Simulation summary

anisotropic Eliashberg theory in r²SCAN gives Zr2Ni2Pd [Immm, #71] (spin-orbit: if heavy) an anisotropic Eliashberg Tc with the r2SCAN functional (incl. SOC correction, if any) of 3.6 K.